Within transition-state theory on r2SCAN+rVV10 (no better than guessing on published processes), the initial uptake of tetrakis(dimethylamido)hafnium after the inhibitor thiophene (100 Pa; a full layer wherever it stays) on bare ruthenium(0001) versus amorphous HfO₂, OH coverage 6.7 nm⁻² (precursor at 10 Pa) (remark: this method missed its lab check on sticking probabilities; first steps on ideal surfaces, not a film's selectivity; one patch of a glass that a learned potential made; this approach missed its lab check on selectivity; uptake on Ru(0001) is rough) is found to have a log10 of the Ru(0001)/HfO₂ uptake rate ratio at 150 °C of -2.8, a log10 of the Ru(0001)/HfO₂ uptake rate ratio at 250 °C of -4.3 and a log10 of the Ru(0001)/HfO₂ uptake rate ratio at 350 °C of -5.3.